Computed values

r²SCAN+rVV10 gives RhBi4 (P4/nbm, no. 125) a real part of the relative permittivity at 633 nm of 2.3 and an imaginary part of the dielectric function at 633 nm of 26.

r²SCAN gives Ni6Ga2N (P4/mmm) a reflectivity (450 nm) of 44 %, a reflectivity (550 nm) of 48 %, a reflectivity (633 nm) of 50 % and a reflectivity (650 nm) of 52 %.

r²SCAN predicts that LaMg3Ga2 (Immm, no. 71) has an ω_p of 2.24 eV, a Fermi velocity v_F (rms) of 4.70 ×10⁵ m/s, a ρλ of 48.4 ×10⁻¹⁶ Ω m², a smallest principal plasma frequency of 2.08 eV, a max. plasma freq. of 2.41 eV and a figure of merit ρλ along the optimal transport axis of 43.2 ×10⁻¹⁶ Ω m².

r²SCAN predicts that CaY2SnC (P4/mmm, no. 123) has a 4d-projected electron count per Y site in the occupied bands of 2.0, a 5s-projected electron count per Sn site in the occupied bands of 1.5, a Sn 5s-band center vs. E_F (occupied states) of -7.11 eV, a 5p-projected electron count per Sn site in the occupied bands of 3.6, a Sn 5p-band center vs. E_F (occupied states) of -1.72 eV and a 2p-projected electron count per C site in the occupied bands of 3.6.

r²SCAN gives Ni5Zn4In (P4/mmm, no. 123) an unscreened Drude ħω_p of 5.44 eV, a lowest bare plasma energy over all polarisations of 5.10 eV, a lowest bulk plasmon energy of 13.48 eV, a localised surface plasmon Q factor (−ε_1/ε_2) for 633 nm light of 0.49, an absorptance averaged over the solar spectrum in the opaque limit of 39 % and a luminous transmittance of a 10 nm thick film of 40 %.

r²SCAN+rVV10 shifted to the HSE06 gap gives Na4EuGe2Te6 (C2) a refractive index nearly perpendicular to (100) at a wavelength of 589 nm of 2.44, a RI at 589 nm (8° from the c axis) of 2.42 and a real part of the refractive index at 589 nm with the electric field 8° off the b axis of 2.52.

r²SCAN gives Pd2CuAu4 (C2/m, no. 12) a worst-axis ρ_0λ of 14.9 ×10⁻¹⁶ Ω m².

r²SCAN gives V8Ga41 (R-3) a mean V Bader volume of 11.0 Å^3 and a mean Ga Bader volume of 17.8 Å^3.

r²SCAN gives Zn3GeTe2F6 (C2) a 3d-projected electron count per Zn site in the occupied bands of 10, a VBM-referenced center of mass of the occupied Zn 3d partial DOS of -5.97 eV, a 4s-projected electron count per Ge site in the occupied bands of 0.5, a VBM-referenced center of mass of the occupied Ge 4s partial DOS of -9.65 eV, a 4p-projected electron count per Ge site in the occupied bands of 0.7 and a VBM-referenced center of mass of the occupied Ge 4p partial DOS of -6.75 eV.

r²SCAN predicts that SrMg2(AsO4)2 (P-1, no. 2) has a stiffness coefficient c11 of 185 GPa, a stiffness coefficient c12 of 52.7 GPa, a stiffness coefficient c13 of 52.2 GPa, a stiffness coefficient c22 of 62.3 GPa, a stiffness coefficient c23 of 47.3 GPa and a stiffness coefficient c33 of 136 GPa.

r²SCAN predicts that Na3NpZr2S6 (C2/m, no. 12) has a N(E_F) with SOC of 0.35 per eV per atom.

r²SCAN shifted to the HSE06 gap gives KLiMgS2 (I-4m2, no. 119) an ordinary refractive index at 589 nm of 1.97 and a refractive index n in the crystallographic c direction at λ = 589 nm of 1.96.

r²SCAN predicts that TiTaN (Pnma, no. 62) has an unscreened Drude ħω_p of 3.29 eV, a lowest bare plasma energy over all polarisations of 2.57 eV, a lowest bulk plasmon energy of 19.63 eV, an absorptance averaged over the solar spectrum in the opaque limit of 43 %, a luminous transmittance of a 10 nm thick film of 23 % and a hyperbolic window width of 0.00 eV.

r²SCAN+rVV10 predicts that Rb2HgSe2 (Ibam, no. 72) has an electric field gradient (EFG) V_zz at rubidium nuclei of 2.86 ×10²¹ V/m², a quadrupole asymmetry parameter for rubidium of 0.84, an absolute value of the nuclear quadrupole coupling constant of rubidium of 9.22 MHz, a Rb NQR frequency ν_NQR (highest line) of 5.13 MHz, an electric field gradient (EFG) V_zz at selenium nuclei of -22.0 ×10²¹ V/m² and a quadrupole asymmetry parameter for selenium of 0.02.

r²SCAN predicts that SrPd2Zn3 (Cmcm, no. 63) has an unscreened Drude ħω_p of 3.86 eV, a lowest bare plasma energy over all polarisations of 2.55 eV, a lowest bulk plasmon energy of 10.09 eV, a localised surface plasmon Q factor (−ε_1/ε_2) for 633 nm light of 0.68, an absorptance averaged over the solar spectrum in the opaque limit of 33 % and a luminous transmittance of a 10 nm thick film of 35 %.

HSE06 gives AuSbSe3 (C2/m) a theoretical E_gap of 0.51 eV.